According to HSE06, In substituting for Zn (InZn) in Mg5 O6 Zn1 (space group P4/mmm, No. 123) (1 in 4) has a theoretical maximum gap around the Fermi energy of 3.756 eV and a theoretical gap between the highest occupied and lowest unoccupied levels of 0.000 eV.
According to r2SCANh, a neutral Ca self-interstitial (Ca_i) in Ca1 F6 In1 V1 (space group P312, No. 149) (27-atom cell) (remark: doubtful) has a theoretical maximum gap around the Fermi energy of 1.913 eV.